formula  symmetry  system  theory  result
Ga3AsSb2  Imm2  -  PBEsol  lattice parameter a 4.228 angstrom; b-axis length 12.67 angstrom; unit cell dimension c 5.965 angstrom; ρ_calc 5.484 g cm⁻³; mean nearest-neighbour (NN) spacing 2.529 angstrom; closest atom–atom distance 2.468 angstrom
(110)-oriented Pb2SSe surface  P4/mmm  9.0 Å film  LDA  E_vac − E_CBM 3.89 eV